First-principles data

## hcp Ru(0001) / Mo-terminated A15 Mo3Si(001) junction, stack given from the bottom upwards, 15:4 matched surface cells, coherency strain up to 1.1%, azimuthal misorientation 14° between successive crystals' close-packed rows
PBEsol results
remark: the same calculation in r2SCAN missed its lab check; an idealized interface
work of adhesion between the lower Ru and the upper Mo3Si: 5.37 J m-2

## monoclinic (P21/c) ZrO2 with Ba on 9.38% of the cation sites and compensating vacancies on 4.69% of the O sites, stress-free, one quasi-random Zr29Ba3O61 cell
LDA results
remark: not checked against measurements
average high-frequency dielectric constant ε∞: 5.19

## substitutional Br impurity at a lattice site 4.4 Å beneath the (110) surface of Mo
BEEF-vdW on rescaled rev-vdW-DF2 geometries results
remark: the same calculation in rev-vdW-DF2 missed its lab check on pure metals
Br-for-Mo substitutional energy with μ(Br) = E(HBr, gas) − ½E(H2, gas) and μ(Mo) = E(solid Mo) per atom: 3.75 eV

## amorphous Si3N4 with 4.3 NH2 and 4.3 NH per nm², reaction [C4H10O3Si]H* + Hf(NMe2)4 → [C4H10O3Si]Hf(NMe2)3* + HNMe2 (Hf(NMe2)4 = tetrakis(dimethylamido)hafnium) at a full inhibitor layer of butyltrihydroxysilane (bound by Si(nBu)(OH)3 + NH2* → SiC4H11O3* + NH3; 3.4 per nm²), less one molecule per cell,, 1.16 nm² cell
ωB97M-V//r2SCAN+rVV10 results
remark: not checked against measurements; its edge-sharing tetrahedra may be unusually reactive; one patch of a glass that a learned potential made; the reference layer relaxed to a lower form; the separated products may be too high; the slab has a lower form
ΔE, separated reactants → separated products: -1.35 eV

## HZO (No. 7), tantalum substitutional on hafnium, ordered alloy, lowest-energy configuration for each charge state
DD-r2SCAN results
remark: not checked against measurements
lowest principal elastic dipole moment at charge +1 and EF = Ev (positive sign: defect expands the lattice): -7.8 eV
median eigenvalue of Pij for q = +1 and EF = Ev (positive = lattice expansion): -5.7 eV
largest principal value of the elastic dipole tensor in charge state +1 with the Fermi level at the VBM (positive for lattice expansion): -2.2 eV

## free-standing ZrO2 slab (parent phase: polar orthorhombic Pca21, orientation: (111), cation layers: 10), c as the polar axis, unpassivated
r2SCAN+rVV10 results
remark: not checked against measurements
mean metal–ligand bond distance ⟨d⟩ in metal layer 7 numbered from the positive polar face: 2.138 Å
mean metal–ligand bond distance ⟨d⟩ in metal layer 8 numbered from the positive polar face: 2.137 Å
mean metal–ligand bond distance ⟨d⟩ in metal layer 9 numbered from the positive polar face: 2.140 Å
mean metal–ligand bond distance ⟨d⟩ in metal layer 10 numbered from the positive polar face: 2.123 Å

## decomposition of surface-bound SiHF2 to surface-bound SiF2 and hydrogen adatom on Ru(0001)
optB88-vdW//rev-vdW-DF2 results
remark: the same calculation in rev-vdW-DF2 missed its lab check
activation energy from the adsorbed reactant: 0.02 eV

## hexagonal La2O3 (P-3m1), interstitial F
r2SCAN results
remark: the guest may have taken a host atom's site
minimum F–La interatomic distance in charge state +1: 2.45 Å

## 3C-silicon carbide (No. 216), cobalt substitutional on silicon, defects of charge +1 at 1 × 10²⁰ cm⁻³, no scattering by free electrons or holes
r2SCAN + T-matrix and Boltzmann transport results
remark: this method missed its lab check on dopants that give free carriers; the defect's scattering is probably a little low; may not be converged in the phonon mesh
LTC at 300 K with a 20 nm boundary MFP: 29.9 W m-1 K-1
LTC at 300 K with a 100 nm boundary MFP: 66.7 W m-1 K-1
LTC at 300 K with a 1000 nm boundary MFP: 126 W m-1 K-1

## amorphous In-Ga-Zn oxide (In:Ga:Zn = 4:1:1), H atom (of a hydroxyl; nearest O at 0.974 and 2.45 Å; its O has In at 2.20 Å (which has 6 O), Zn at 2.23 Å (4 O), In at 2.33 Å (6 O)) at interstitial H (charge +1; as a hydroxyl; nearest metals In at 2.6 Å, Zn at 2.6 Å, In at 2.7 Å, In at 2.8 Å and Ga at 3.2 Å)
r2SCAN results
remark: such values missed their lab check, which had only other elements; a learned potential made the glass
quadrupolar coupling C_Q(²H): 0.280 MHz
quadrupolar asymmetry: 0.01

## gas-phase dissociative electron attachment e⁻ + SiHMeCl → SiHMe⁻ + Cl
CCSD(T)//ωB97X-D3(BJ) results
remark: not checked against measurements
Eth (thermochemical, 0 K): 2.98 eV

## AlN (wurtzite), La content 4.17% of cation sites, fully relaxed Al46La2N48 supercell, one special quasi-random structure
PBEsol results
remark: not checked against measurements
cell length a: 3.147 Å
c: 5.037 Å

## CH3C(C)(CH2)NH2_ads → CH3C(CH2)NH2_ads + C_ads on Mo2N(001) (β phase, Mo/N surface termination)
RPBE//rev-vdW-DF2 results
activation energy from the adsorbed reactant: 0.85 eV

## thermal Ir ALD on Ir(211) with CpIr(C2H4)2 as the precursor and N2H4 as the co-reactant, doses: 10 Pa for 2 s then 100 Pa for 10 s, with 5 s purges
a mean-field microkinetic model on rev-vdW-DF2 (worse than guessing on published processes) results
remark: this model missed its lab check; every site acts as a step edge in the model; the precursor already loosens a ligand as it lands; the model has no sink for the precursor's carbon, so any that stays limits growth; self-limited growth, with solid C favoured
net GPC (Ir, 300 °C): 0.22 atoms/nm²

## glassy Ga2O3, Ga atom (bonded to 5 O at 1.88 to 2.01 Å) (the highest in coupling of 3 such), quenched structure 3, no defects
r2SCAN with semicore states results
remark: such values missed their lab check; a learned potential made the glass
quadrupole interaction constant C_Q of the ⁷¹Ga nucleus: 20.0 MHz

## gaseous GaH2, name: gallium dihydride
ωB97M-V//ωB97X-D3(BJ) results
remark: not checked against measurements
IE_v: 7.94 eV
adiabatic ionisation energy: 6.96 eV
VEA: 0.73 eV
EA_adiab: 1.18 eV
anion vertical detachment energy: 1.53 eV

## NaCl-type AlN with 8.33% Mg and 8.33% Si substitution on the cation sublattice, fully relaxed Al40Mg4Si4N48 supercell, one special quasi-random structure
PBEsol results
remark: not checked against measurements
cell length a: 4.052 Å

## N on O's site in amorphous Ga-Zn oxide (Ga:Zn = 1:5), at an O site originally bonded to Ga at 1.87 Å, Zn at 2.02 Å, Zn at 2.03 Å, Zn at 2.12 Å
HISS results
remark: a learned potential made the glass; not checked against measurements, and a related check on crystals missed; one site in one model
ΔE_rxn of O vacancy filling (½N2 reference, charge 0 → -1, EF = EC, negative when favored): -0.90 eV
ΔE_rxn of O vacancy filling (½N2 reference, charge +2 → -1, EF = EC, negative when favored): -1.46 eV

## glassy In2O3, O atom (neighbours In at 2.08 Å (which has 5 O), In at 2.18 Å (6 O), In at 2.20 Å (5 O)), quenched structure 1, no defects
LAK ΔSCF on r2SCAN geometries results
remark: not checked against measurements; a learned potential made the glass
ΔEB(O 1s) with respect to the pristine-film O average: -0.02 eV

## Nb grown pseudomorphically on Ru(0001)
r2SCAN+rVV10 results
minimum principal heteroepitaxial strain from its own bcc (110) lattice (positive for tension): -18.1 %
maximum principal misfit strain against its own bcc (110) plane (positive in tension): 0.3 %
εxx = εyy relative to fcc (111) at equal atomic volume (positive = tension): -8.1 %

## protolytic equilibrium [Ta(O2)(OH)3(H2O)2] ⇌ [Ta(O2)(OH)4(H2O)]⁻ + H⁺ in aqueous medium, ligand, in any protonation state: peroxide
PBE0-D3(BJ)/SMD//B3LYP-D4 with 12 explicit outer waters results
remark: the same calculation in ωB97M-V/SMD missed its lab check; the method's mean absolute error on like measurements is 2.2 log units
dissociation constant (pKa, 25 °C): 3.7

## alpha-alumina (No. 167), chlorine substitutional on oxygen complexed with hydrogen in an interstitial position, charge +1, spin 1/2, about C1 symmetry, nucleus: H with 2 Al at 1.83 to 1.93 Å and 6 O at 2.00 to 2.09 Å, part of the defect and with the most spin
DD-PBE0 on HSE06 geometries results
remark: this charge is never the stable one
A_iso(¹H): 1417 MHz
¹H anisotropic hyperfine constant b (A∥ = a + 2b): 9.63 MHz
atomic spin population (Voronoi partitioning): 0.653 electrons

## amorphous 1:4:1 indium-gallium-zinc oxide, Ga atom (bonded to 4 O; to 5 O without the defect; 2.37 Å from the defect) at an O vacancy holding two H (charge +2; as one H on metal and a hydroxyl; the missing O was bonded to 3 Ga; nearest metals Ga at 1.8 Å, Ga at 2.4 Å, Ga at 2.8 Å, Ga at 2.9 Å and Ga at 3.1 Å)
LAK on r2SCAN geometries results
remark: such values missed their lab check; a learned potential made the glass
quadrupole interaction constant C_Q of the ⁷¹Ga nucleus: -22.1 MHz

## Sb-doped polar orthorhombic Hf0.5Zr0.5O2 (Pca2₁) with Sb on 18.8% of cation sites and charge-compensating vacancies on 4.69% of O sites, fully relaxed Hf13Zr13Sb6O61 supercell, one special quasi-random structure
r2SCAN+rVV10 results
Bader charge of Sb (average): 1.99 e
Bader charge of Hf (average): 2.73 e
Bader charge of Zr (average): 2.68 e
Bader charge of O (average): -1.35 e